First-principles data

Crystal	Symmetry	System	Theory	Remark	Total energy minus that of the Pm configuration in which 35% of pairs are unlike [meV atom⁻¹]
W4S5Se3	Pm	Pm order with 45% unlike pairs	LDA	doubtful: it includes the strain energy of another functional's geometry	-5.139